First-principles data

With r2SCAN, we obtain for Al replacing Co (Al_Co) (6-fold site) in Hf₄Co₇Si₆ (Im-3m, #229) (site fraction 1/14) a lattice constant a of 7.691 Å, a mean distance from the doped site to its 6 nearest neighbours of 2.603 Å and a change in volume per atom of 2.268 %.

With PBEsol, we obtain for ZrVSi₂O₇ (C2, #5) a lattice constant a of 6.472 Å, a lattice constant b of 8.417 Å and a lattice constant c of 4.774 Å.

Calculations on Pt replacing Ta (Pt_Ta) in A15 Ta₃Au (Pm-3n, #223) (site fraction 1/24) with r2SCAN yield a lattice constant a of 5.200 Å, a mean distance from the doped site to its 14 nearest neighbours of 3.015 Å and a change in volume per atom of -0.610 %.

With r2SCAN, we obtain for Ta replacing Sc (Ta_Sc) in Sc₂Si₃ (Fdd2, #43) (site fraction 1/12) a lattice constant a of 8.987 Å, a lattice constant b of 13.64 Å, a lattice constant c of 5.307 Å, a mean distance from the doped site to its 9 nearest neighbours of 2.799 Å and a change in volume per atom of -1.481 %.

With r2SCAN, we obtain for WTi2VC4 (C2/m) a lattice constant a of 10.10 Å, a lattice constant b of 3.027 Å, a lattice constant c of 5.234 Å, a density of 7.976 g/cm³, a mean distance to the nearest neighbour of 2.123 Å and a β of the conventional cell of 99.98 °.

With r2SCAN, we obtain for Sn replacing Mg (Sn_Mg) in Mg₃La₄ (Cmmm, #65) (site fraction 1/12) a lattice constant a of 6.186 Å, a lattice constant b of 10.70 Å, a lattice constant c of 6.729 Å, a mean distance from the doped site to its 4 nearest neighbours of 3.105 Å and a change in volume per atom of -0.748 %.

With r²SCAN+rVV10, we obtain for P substituting for Se (site 3 of 3) in ZrMoSe3Te (P3m1) (1 in 12) a lattice constant a of 3.507 Å, a lattice constant c of 13.46 Å, a mean distance from the doped site to its 3 nearest neighbours of 2.488 Å and a change in volume per atom of -0.591 %.

Calculations on CoNi₆Ge (P-6m2, #187) (middle one of the dopant pairs) with r2SCAN yield a lattice constant a of 4.957 Å, a lattice constant c of 8.153 Å and a shortest distance between the two Co atoms of 4.076 Å.

Calculations on TlTaF₆ (Fm-3m, #225) with HSE06 yield a lattice constant a of 9.541 Å, a density of 3.819 g/cm³, a mean distance to the nearest neighbour of 2.024 Å and a shortest distance between two atoms of 1.904 Å.

Calculations on Mg₂CdZn₅O₈ (R3m, #160) with r2SCAN yield a lattice constant a of 3.252 Å and a lattice constant c of 64.49 Å.

With r2SCAN, we obtain for Sb replacing P (Sb_P) in GaAl₄P₄As (I-4, #82) (site fraction 1/16) a lattice constant a of 8.768 Å, a lattice constant c of 5.546 Å, a mean distance from the doped site to its 4 nearest neighbours of 2.586 Å and a change in volume per atom of 1.808 %.

With r2SCAN, we obtain for Co substituting for In in chalcopyrite AgInSe2 (I-42d) (1 in 8) a lattice constant a of 6.083 Å, a lattice constant c of 11.83 Å, a mean distance from the doped site to its 4 nearest neighbours of 2.389 Å and a change in volume per atom of -2.492 %.

With r²SCAN+D3(BJ), we obtain for Cd replacing vanadium (Cd_V) in TiVCl₆ (C2/m, #12) (site fraction 1/4) a lattice constant a of 6.149 Å, a lattice constant b of 10.64 Å, a lattice constant c of 6.010 Å, a mean distance from the doped site to its 6 nearest neighbours of 2.627 Å and a change in volume per atom of 2.442 %.

With PBEsol, we obtain for Zn₂GeSiAs₄ (I-4, #82) a lattice constant a of 5.628 Å, a lattice constant c of 11.06 Å, a density of 5.033 g/cm³, a mean distance to the nearest neighbour of 2.398 Å and a mean distance from Zn to its 4 nearest neighbours of 2.439 Å.

With r2SCAN, we obtain for LaInO (P4/nmm, #129) a lattice constant a of 4.093 Å and a lattice constant c of 8.572 Å.

With r2SCAN, we obtain for Y₆ZnTe₃S₂ (C2/m, #12) a lattice constant a of 7.163 Å, a lattice constant b of 12.38 Å and a lattice constant c of 7.411 Å.

With r2SCAN, we obtain for Ag replacing Fe (Ag_Fe) in Heusler FeCo₂Ge (site fraction 1/8) a lattice constant a of 5.714 Å, a mean distance from the doped site to its 8 nearest neighbours of 2.581 Å and a change in volume per atom of 0.566 %.

Calculations on S replacing Se (S_Se) (next to 2 In, 1 Sb and 1 Se) in InSbSe₄ (P2/m, #10) (site fraction 1/16) with rVV10 yield a lattice constant a of 5.494 Å, a lattice constant b of 4.016 Å, a lattice constant c of 7.050 Å, a mean distance from the doped site to its 4 nearest neighbours of 2.806 Å and a change in volume per atom of -1.096 %.

With r2SCAN, we obtain for HfMnInS₃ (Cmcm, #63) (remark: not the ground state) a lattice constant a of 3.693 Å, a lattice constant b of 13.85 Å and a lattice constant c of 9.984 Å.

Calculations on Br replacing S (Br_S) (site 4 of 6) in TlSbP₂S₆ (P2₁, #4) (site fraction 1/24) with r2SCAN yield a lattice constant a of 6.791 Å, a lattice constant b of 7.779 Å, a lattice constant c of 9.776 Å, a mean distance from the doped site to its nearest neighbour of 2.308 Å and a change in volume per atom of 1.175 %.

Calculations on vanadium replacing Cr (site 3 of 7) in Mo₃Cr₁₃ (Amm2, #38) (site fraction 1/26) with r2SCAN yield a lattice constant a of 5.814 Å, a lattice constant b of 8.202 Å, a lattice constant c of 8.230 Å and a change in volume per atom of 0.376 %.

Calculations on a sheet of MgZnBi with r2SCAN yield a lattice constant a of 4.742 Å and a height between the outermost atoms of 4.658 Å.

With r2SCAN, we obtain for Ir₂Al₃ (P-3m1, #164) a lattice constant a of 4.178 Å and a lattice constant c of 5.123 Å.

Calculations on In6PAs5 (R3) with r2SCAN yield a lattice constant a of 7.424 Å and a lattice constant c of 21.13 Å.